## a-HfO2/1L-MoS2 heterostructure, Mo atom (bonded to 5 S at 2.36 to 2.40 Å and 1 Cl at 2.81 Å; bonded to the added Cl; 3.0 Å into the monolayer MoS2 from the other interface) at Cl on S's site with added H (charge 0; spin moment 2 μB; 0.5 Å into the monolayer MoS2 from the interface) in a stack
PBEsol ΔSCF on HSE06+D3(BJ) geometries results
remark: atoms' shifts narrowly missed their lab check; one small model of the interface
initial-state part of the Mo 3d shift (relative to the same atom without the defect): -0.59 eV
final-state (screening) part of the Mo 3d shift (relative to the same atom without the defect): -0.09 eV